r²SCAN run on Ca4As2S (I-42d) finished: volume = 24.6 Å³/atom
r²SCAN run on IrSc2Na3O6 (C2/m) finished: volume = 11.3 Å³/atom
r²SCAN run on GaFeSi (Fddd) finished: volume = 13.3 Å³/atom
r²SCAN run on Zn2Zr4O (C2/m) finished: volume = 17.6 Å³/atom
r²SCAN run on Al3Fe8 (R-3m) finished: volume = 12.1 Å³/atom
r2SCAN+U run on Sn3Ni3Li4Sb2O16 (Cm) finished: volume = 11.0 Å³/atom
r2SCAN+rVV10 run on AgSbTe (Pnma) finished: volume = 32.7 Å³/atom
r2SCAN+rVV10 run on NaKCl2 (R-3m) finished: volume = 25.7 Å³/atom
r²SCAN run on Ga9Co2Sc3 (Immm) finished: volume = 15.7 Å³/atom
r²SCAN run on CdBeGe2As4 (I-4) finished: volume = 22.5 Å³/atom
r²SCAN run on ScCoAl (Cmcm) finished: volume = 15.5 Å³/atom
r²SCAN run on Pd20Au3Ge6 (Fm-3m) finished: volume = 15.9 Å³/atom